Calculations on Ca2ZnGe2 [P4/mbm, #127] with r²SCAN yield a highest magnetic moment on any atom of 0.03 Bohr magnetons, a saturation magnetic polarisation J_s of 0.03 T and an unsigned degree of spin polarisation at E_F of 8 %.
With r²SCAN, we obtain for Sr2Cl [P-3m1] a highest magnetic moment on any atom of 0.12 Bohr magnetons, a saturation magnetic polarisation J_s of 0.10 T, an unsigned degree of spin polarisation at E_F of 67 % and an energy by which FM order is favored over the best competing order of 125.1 meV per magnetic atom.
Calculations on KTi2As2H [P4/mmm] with r2SCAN+rVV10 (remark: the magnetic order is undecided) yield a highest magnetic moment on any atom of 0.24 Bohr magnetons, a saturation magnetic polarisation J_s of 0.08 T, an unsigned degree of spin polarisation at E_F of 53 % and an energy by which FM order is favored over the best competing order of 0.6 meV per magnetic atom.
With r²SCAN, we obtain for Pb2MgReO6 [Fm-3m] a highest magnetic moment on any atom of 0.48 Bohr magnetons, a saturation magnetic polarisation J_s of 0.09 T, an unsigned degree of spin polarisation at E_F of 96 % and an energy by which FM order is favored over the best competing order of 9 meV per magnetic atom.
With r²SCAN, we obtain for MgMn2Sb2 [P-3m1] a highest magnetic moment on any atom of 4.20 Bohr magnetons.
Calculations on LuMnC2 [Pnma, #62] with r²SCAN yield a highest magnetic moment on any atom of 2.01 Bohr magnetons, a saturation magnetic polarisation J_s of 0.00 T, an unsigned degree of spin polarisation at E_F of 0.0 % and an energy by which FM order is favored over the best competing order of -43 meV per magnetic atom.
With r²SCAN, we obtain for La2NiAgSn2 [P3m1, #156] a highest magnetic moment on any atom of 0.44 Bohr magnetons, a saturation magnetic polarisation J_s of 0.00 T, an unsigned degree of spin polarisation at E_F of 0.0 % and an energy by which FM order is favored over the best competing order of -10 meV per magnetic atom.
Calculations on Sc3Mg [P6_3/mmc, #194] with r²SCAN (remark: the magnetic order is undecided) yield a highest magnetic moment on any atom of 0.39 Bohr magnetons, a saturation magnetic polarisation J_s of 0.21 T, an unsigned degree of spin polarisation at E_F of 23 % and an energy by which FM order is favored over the best competing order of 2 meV per magnetic atom.
With r²SCAN, we obtain for Ti3Os [Fm-3m, #225] a highest magnetic moment on any atom of 1.21 Bohr magnetons, a saturation magnetic polarisation J_s of 0.51 T, an unsigned degree of spin polarisation at E_F of 8 % and an energy by which FM order is favored over the best competing order of 27.5 meV per magnetic atom.
Calculations on Na3BaYbN [P3m1] with r²SCAN (remark: the magnetic order is undecided) yield a highest magnetic moment on any atom of 0.31 Bohr magnetons, a saturation magnetic polarisation J_s of 0.01 T, an unsigned degree of spin polarisation at E_F of 45 % and an energy by which FM order is favored over the best competing order of 0.0 meV per magnetic atom.
With r²SCAN, we obtain for Re2Al3Si [P4mm] a highest magnetic moment on any atom of 0.31 Bohr magnetons, a saturation magnetic polarisation J_s of 0.09 T, an unsigned degree of spin polarisation at E_F of 62 % and an energy by which FM order is favored over the best competing order of 8.3 meV per magnetic atom.
Calculations on Sr2CrWO6 [Fm-3m, #225] with r²SCAN yield a highest magnetic moment on any atom of 2.15 Bohr magnetons, a saturation magnetic polarisation J_s of 0.19 T, an unsigned degree of spin polarisation at E_F of 100 % and an energy by which FM order is favored over the best competing order of 234 meV per magnetic atom.
With r²SCAN, we obtain for CsNi2Te2 [I4/mmm] a highest magnetic moment on any atom of 0.53 Bohr magnetons, a saturation magnetic polarisation J_s of 0.00 T, an unsigned degree of spin polarisation at E_F of 0.0 % and an energy by which FM order is favored over the best competing order of -9 meV per magnetic atom.
With r2SCAN+rVV10, we obtain for La2Hg2I [P6_3/mmc, #194] (remark: the magnetic order is undecided) a highest magnetic moment on any atom of 0.10 Bohr magnetons, a saturation magnetic polarisation J_s of 0.05 T, an unsigned degree of spin polarisation at E_F of 35 % and an energy by which FM order is favored over the best competing order of 1 meV per magnetic atom.
With r²SCAN, we obtain for SrEuTi2O5 [P4/mmm] (remark: the magnetic order is undecided) a highest magnetic moment on any atom of 6.57 Bohr magnetons, a saturation magnetic polarisation J_s of 0.71 T, an unsigned degree of spin polarisation at E_F of 43 % and an energy by which FM order is favored over the best competing order of 0.0 meV per magnetic atom.
Calculations on Ce2OsPt [Amm2, #38] with r²SCAN (remark: the magnetic order is undecided) yield a highest magnetic moment on any atom of 0.51 Bohr magnetons, a saturation magnetic polarisation J_s of 0.00 T, an unsigned degree of spin polarisation at E_F of 0.0 % and an energy by which FM order is favored over the best competing order of -1 meV per magnetic atom.